Computed values

r²SCAN predicts that CrNb3S6 (P6_322) has a mean Cr Bader volume of 9.9 Å^3, a mean Nb Bader volume of 13.2 Å^3 and a mean S Bader volume of 21.2 Å^3.